Computed values

Crystal  Space group  System  Functional  Remark  Result
orthorhombic scandium vanadate  Cmcm  interstitial Sc (Sc_i)  r2SCAN with HSE06 band edges  further charges may be stable  transition level below conduction band (+1/0) 0.57 eV
a-AlO0.6N0.6/InP interface  -  -  r2SCAN with hybrid band edges  a learned potential made the glass; this method failed its lab check  hole barrier 1.559 eV
orthorhombic NbIrZn2  Pmmn  -  DFT-r2SCAN  -  quadrupole coupling size (Ir) 364 MHz; highest NQR line (Ir) 185 MHz
GdNbO4(110) on top of CaPtO3(001)  -  -  r2SCAN+rVV10  -  work of separation 2.47 J/m²; shortest distance across 1.96 Å; interface dipole -1.80 eV
orthorhombic indium monosulfide  Pnnm  -  r2SCAN+SOC  -  undoped Seebeck coefficient with scattering by density of states (900 K) -624 μV/K
LaAuO2  Immm  -  DFT-r2SCAN  -  quadrupole coupling size (Au) 555 MHz; highest NQR line (Au) 291 MHz
trigonal ordered Mg0.2Zn0.8Se  P3m1  holes in the valence band  HSE06+SOC  -  highest power factor over relaxation time (300 K) 3.5 ×10¹⁰ W/(m K² s); highest power factor over relaxation time (600 K) 11 ×10¹⁰ W/(m K² s); highest power factor over relaxation time (900 K) 23 ×10¹⁰ W/(m K² s)
cubic aluminum nitride  F-43m  N-site C (C_N), at the chemical potential limit most favorable to the defect  r2SCAN with HSE06 band edges  -  formation energy with Fermi level at valence band top (charge +3) 0.97 eV